DFT results

Within r2SCAN+rVV10, SmIrSb in Pnma is found to have a K0 of 136 GPa.
HfCu in P21/m (no spin) was studied in rev-vdW-DF2, where its calculated bandgap equals 0.00 eV.
Within Meep, on r2SCAN, triclinic Mn4Al11 (gap: HSE06, wavelength: 365, period: 100, width: 30, height: 150) is found to have a WGP ER (λ = 365 nm) of 43.4 dB and a transmission of the wire grid at 365 nm of 62 %.
Within Boltzmann equation in the hybrid HSE06, Ca2LaRuO6 in Pc is found to have a relative coherence contribution to the lattice thermal conductivity at 300 K (BTE, HSE06) of 21.65 % and a mean relative phonon linewidth at 300 K (BTE, HSE06) of 3.26 %.